First-principles data

We ran r2SCAN on r2SCAN+rVV10 geometries on an F atom (bonded to Mo; one of 3 alike) of intact adsorbed MoF6 on amorphous HfO2 with 6.7 F per nm² (coverage 0.84 per nm²) (remark: one small patch, and a learned potential made the glass; the surface is metastable, as it has a lower form; a bond of the surface opens) and found that its ground-state QTAIM charge of F is -0.54 e and its difference between the highest and lowest initial-state F 1s shifts of like atoms is 0.19 eV.
When an excess fluorine atom in a-Ru72B28 (in one cell, at the highest saddle of the easiest endless path, with nearby atoms B 1.89, Ru 2.11, Ru 2.22, Ru 2.27, Ru 2.28 Å away) is calculated with r²SCAN (remark: a learned potential made the glass), the net Bader charge of the fluorine atom is -0.75 e, the estimated partial volume per F atom is 10.1 Å³ and the maximum host-atom displacement (Ru atom) is 0.58 Å.
We ran r2SCAN on r2SCAN+rVV10 geometries on an F atom (bonded to W; one of 6 alike) of intact adsorbed WF6 on β-Si3N4 (10-10) facet functionalized with NH2 at 4.5/nm² and NH at 4.5/nm² (coverage = 0.76/nm2) (remark: a bond of the surface opens) and found that its ground-state QTAIM charge of F is -0.61 e and its difference between the highest and lowest initial-state F 1s shifts of like atoms is 0.38 eV.
We ran r2SCAN on r2SCAN+rVV10 geometries on an F atom (bonded to 3 Ta of the surface; one of 3 alike) of reacted ClF3 (split into Cl (on Ta) and 3 × F (on Ta)) on clean Ta(110) (coverage = 0.81/nm2) (remark: other products may be lower) and found that its ground-state QTAIM charge of F is -0.78 e, its final-state partial charge on F from Bader analysis, including the charge of the core hole is -0.09 e, its ΔN_Bader of the adsorbate (core-hole state minus ground state, overestimates charge transfer) is 0.35 and its difference between the highest and lowest initial-state F 1s shifts of like atoms is 0.09 eV.
When an F atom (in F3S, which has no bond to the surface; bonded to S; F-S 1.58 Å; one of 2 alike) of reacted SF6 (split into F3S (with no bond to the surface) and 3 × F (on Al)) on clean Al(111) (coverage = 0.91/nm2) is calculated with r2SCAN on r2SCAN+rVV10 geometries (remark: other products may be lower; a charge-transfer final state, so the main line may lie higher), the final-state partial charge on F from Bader analysis, including the charge of the core hole is 0.00 e and the ΔN_Bader of the adsorbate (core-hole state minus ground state, overestimates charge transfer) is 0.81.
We ran r2SCAN on r2SCAN+rVV10 geometries on an F atom (bonded to Ge of the surface; F-surface Ge 1.77 Å) of reacted SF4 (split into F2S (on Ge) and 2 × F (on Ge)) on adsorbate-free Ge(100) with buckled Ge-Ge dimers in a p(2×2) arrangement (coverage = 0.78/nm2) (remark: other products may be lower) and found that its ground-state QTAIM charge of F is -0.73 e, its final-state partial charge on F from Bader analysis, including the charge of the core hole is -0.01 e and its ΔN_Bader of the adsorbate (core-hole state minus ground state, overestimates charge transfer) is 0.27.
We ran r²SCAN on F bound to the Ta vacancy in Ta2C (tantalum hemicarbide) in P-3m1 (F adjacent to 3 Ta) and found that its F Bader charge is -0.81 e and its F Bader volume is 10.4 Å³.
When F in an interstitial position in V (vanadium) in Im-3m (most favorable position, F 6-fold coordinated by V) is calculated with r²SCAN (remark: run without spin, though r2SCAN would give the crystal moments), the F Bader charge is -0.87 e and the F Bader volume is 7.8 Å³.
We ran r2SCAN on r2SCAN+rVV10 geometries on an F atom (in C2F3O2; bonded to C; one of 3 alike) of reacted CF3COOH (split into C2F3O2 (on Cu) and H (on O)) on clean Cu2O(111) (coverage = 0.81/nm2) (remark: another termination may be more stable; the surface is metastable, as it has a lower form; includes a rearrangement of the slab; other products may be lower; less sure, as electrons probably drifted into a level that the hole pulls down) and found that its final-state partial charge on F from Bader analysis, including the charge of the core hole is 0.08 e and its ΔN_Bader of the adsorbate (core-hole state minus ground state, overestimates charge transfer) is 0.15.
We ran r2SCAN on r2SCAN+rVV10 geometries on an F atom (bonded to C, and to Ta of the surface) of intact adsorbed hexafluorobutadiene on clean c-TaN(100) with a distorted structure (coverage = 0.65/nm2) (remark: the thin slab distorts; the surface is metastable, as it has a lower form; at best metastable, as a reacted form is lower) and found that its ground-state QTAIM charge of F is -0.66 e, its final-state partial charge on F from Bader analysis, including the charge of the core hole is -0.01 e and its ΔN_Bader of the adsorbate (core-hole state minus ground state, overestimates charge transfer) is 0.59.
When an F atom (bonded to Si) of intact adsorbed SiF4 on hydroxylated (-111) surface of monoclinic ZrO2 with 4.5 bridging OH groups per nm² (coverage = 0.75/nm2) is calculated with r2SCAN on r2SCAN+rVV10 geometries (remark: a bond of the surface opens), the ground-state QTAIM charge of F is -0.84 e, the final-state partial charge on F from Bader analysis, including the charge of the core hole is 0.00 e and the ΔN_Bader of the adsorbate (core-hole state minus ground state, overestimates charge transfer) is 0.16.
When an F atom (in ClF2; bonded to Cl, and to Zn of the surface) of reacted ClF3 (split into ClF2 (on O and Zn) and F (on Zn)) on hydroxylated wurtzite ZnO(0001), with 5.6 bridging OH per nm² (coverage 0.92 per nm²) is calculated with r2SCAN on r2SCAN+rVV10 geometries (remark: the slab has an unscreened polarization field; other products may be lower; less sure, as electrons probably drifted into a level that the hole pulls down), the final-state partial charge on F from Bader analysis, including the charge of the core hole is -0.01 e and the ΔN_Bader of the adsorbate (core-hole state minus ground state, overestimates charge transfer) is 0.30.
We ran r2SCAN on r2SCAN+rVV10 geometries on an F atom (in F4S, which has no bond to the surface; bonded to S; F-S 1.55 Å; one of 2 alike) of reacted SF6 (split into F4S (with no bond to the surface) and 2 × F (on Si)) on Si(100)-(2×1):F with F–Si–Si–F dimers (coverage = 0.85/nm2) (remark: other products may be lower; less sure, as electrons probably drifted into a level that the hole pulls down) and found that its final-state partial charge on F from Bader analysis, including the charge of the core hole is 0.05 e and its ΔN_Bader of the adsorbate (core-hole state minus ground state, overestimates charge transfer) is 0.10.
When an F atom (in F5W; bonded to W; F-W 1.90 Å; one of 4 alike) of the adsorbed product of the step WF6 → WF5* + F* on clean InAs(110) (coverage = 0.64/nm2) is calculated with r2SCAN on r2SCAN+rVV10 geometries (remark: the product may have lower forms; less sure, as electrons probably drifted into a level that the hole pulls down), the final-state partial charge on F from Bader analysis, including the charge of the core hole is -0.01 e and the ΔN_Bader of the adsorbate (core-hole state minus ground state, overestimates charge transfer) is 0.45.
When an F atom (in F5Mo; bonded to Mo, and to In of the surface) of reacted MoF6 (split into F5MoO (with O from the slab, on In) and F (on In)) on hydroxylated bixbyite In2O3(111) surface with 3.4 bridging OH groups per nm² (coverage = 0.56/nm2) is calculated with r2SCAN on r2SCAN+rVV10 geometries (remark: other products may be lower), the ground-state QTAIM charge of F is -0.75 e, the final-state partial charge on F from Bader analysis, including the charge of the core hole is -0.02 e and the ΔN_Bader of the adsorbate (core-hole state minus ground state, overestimates charge transfer) is 0.30.